Formula & Space group & Theory & Result \\
\hline
MgNi2O4 & Cm, No. 8 & hybrid DFT (HSE06) & calculated band gap 0.00 eV \\
Mn2RhS6 & C2/m & hybrid DFT (HSE06) & calculated gap of one spin 1.80 eV \\
Ag2GeSbSe4 & Pmn21, No. 31 & r2SCAN+rVV10 & volume 22.2 Å³/atom \\
Ba5ScS6 & C2/m, No. 12 & r2SCAN+rVV10 & volume 29.2 Å³/atom \\
C21H14NOP & P21 & r2SCAN+rVV10 shifted to the HSE06 gap & refractive index at 589 nm (at 8° from a) 1.74; refractive index at 589 nm (along b) 1.90; refractive index at 589 nm (nearly perpendicular to the ab plane) 2.45 \\
ZrNiRhIn & F-43m & DFT (r2SCAN) & plasma frequency 2.12 eV; rms Fermi velocity 2.69 ×10⁵ m/s; resistivity times mean free path 31.4 ×10⁻¹⁶ Ω m² \\
Mg3ZnO4 & Cmmm & hybrid DFT (HSE06) & calculated least direct gap 5.34 eV; calculated band gap with spin-orbit coupling 5.29 eV \\
KTcH2Br8 & P-1 & r2SCAN+rVV10 & mean electron effective mass 3.30 m_e \\